[r²SCAN + T-matrix and Boltzmann transport] β-Ga2O3 [C2/m], interstitial Zn, charge +2, no free-carrier scattering, 1e20 defects/cm³, averaged over directions (remark: this method missed its lab check on dopants that give free carriers; the defect's scattering is probably a little low): κL at 200 K = 19.3 W/mK, κL at 400 K = 10.3 W/mK, κL at 600 K = 7.20 W/mK
[HSE06 (partly with r²SCAN force constants) + T-matrix and Boltzmann transport] IGZO (ZnInGaO4) [R3m], Sr_In center, orientationally averaged, ordered configuration, 1×10²⁰ cm⁻³ defects in the -1 charge state, without scattering by free carriers (remark: the same calculation in r2SCAN missed its lab check on dopants that give free carriers; the defect's scattering is probably a little low; the real, disordered material conducts heat much less well): κL at 200 K = 39.0 W/mK, κL at 400 K = 16.4 W/mK, κL at 600 K = 10.3 W/mK
[r²SCAN + T-matrix and Boltzmann transport] 4H-carborundum [P63mc], Ca_C center, 4H polytype, off-center Ca on the hexagonal C site, charge state +2, free-carrier scattering neglected, defect concentration 1×10²⁰ cm⁻³, directionally averaged (remark: this method missed its lab check on dopants that give free carriers; the defect's scattering is probably a little low; may not be converged in the phonon mesh; rough, as its electronic state depends on the k-points): κL at 200 K = 233 W/mK, κL at 400 K = 108 W/mK, κL at 600 K = 76.6 W/mK
[PBEsol (partly with r²SCAN force constants) + T-matrix and Boltzmann transport] wurtzite GaN [P63mc], interstitial P, neutral, 1 unpaired electron, 1e20 defects/cm³, averaged over directions (remark: the same calculation in r2SCAN missed its lab check; leaves out scattering by the defect's spin or reorientation; from a small supercell, whose images affect the defect strongly): κL at 200 K = 133 W/mK, κL at 400 K = 74.4 W/mK, κL at 600 K = 54.2 W/mK
[HSE06 (partly with r²SCAN force constants) + T-matrix and Boltzmann transport] zinc-blende BP [F-43m], interstitial Co, charge +1, 2 unpaired electrons, no free-carrier scattering, 1e20 defects/cm³ (remark: the same calculation in r2SCAN missed its lab check on dopants that give free carriers; leaves out scattering by the defect's spin or reorientation; from a small supercell, whose images affect the defect strongly): κL at 200 K = 300 W/mK, κL at 400 K = 145 W/mK, κL at 600 K = 103 W/mK
[PBEsol (partly with r²SCAN force constants) + T-matrix and Boltzmann transport] gallium(III) arsenide (GaAs), Pt_Ga center, 1E20 defects/cc, defect charge +1, free-carrier scattering off (remark: the same calculation in r2SCAN missed its lab check on dopants that give free carriers; the defect's scattering is probably a little low; rough, as its electronic state depends on the k-points; the force constants are rough; sensitive to a small gap between the defect's levels): κL at 200 K = 16.9 W/mK, κL at 400 K = 10.7 W/mK, κL at 600 K = 7.93 W/mK
[HSE06 (partly with r²SCAN force constants) + T-matrix and Boltzmann transport] alpha-aluminium oxide [R-3c], C_i center, -2 charge state, 1 × 10²⁰ defects per cm³, excluding scattering by free carriers, isotropic average (remark: the same calculation in r2SCAN missed its lab check on dopants that give free carriers; the defect's scattering is probably a little low): κL at 200 K = 41.3 W/mK, κL at 400 K = 19.9 W/mK, κL at 600 K = 13.8 W/mK